Computed values

a-HfO$_{2}$ with 6.7 OH per nm², modified by swapping OH for Cl at 6.7 per nm², recoil ejection of HfCl from the surface, HfCl (bridging ligands included) given a 15.38 eV kick normal to and out of the surface, 3 Hf-O, 3 Hf-Cl and 1 Cl-Hf bonds to the surface, Hf lying 3.66 Å below the top atom, 1.19 nm² lateral cell, 0 K, one MD run
functional: r²SCAN molecular dynamics
remark: may be off, as the trajectory didn't conserve energy well; a learned potential made the glass
ΔE$_{pot}$ at 179.74 fs: 9.88 eV
ΔE$_{pot}$ at 227.74 fs: 9.65 eV
ΔE$_{pot}$ at 296.69 fs: 10.25 eV
ΔE$_{pot}$ at 376.18 fs: 9.85 eV
ΔE$_{pot}$ at 436.18 fs: 10.15 eV
ΔE$_{pot}$ at 505.14 fs: 9.96 eV

α-cristobalite SiO2(101) with 4.9 single silanols per nm², band of the rock of CH3 bonded to Si (the highest in wavenumber of 3 such; 3 modes per cell) at the reacting site before the step O-SiMe3* + GaMe3 → O-GaMe2* + SiMe4 (earlier: SiMe3(NMe2) binds at O-H and loses NMe2 as HNMe2), 1.6 nm² cell
functional: GGA-PBEsol
remark: not checked against measurements
infrared intensity I$_{⊥}$ (per cell, field perpendicular to the surface plane): 48 km/mol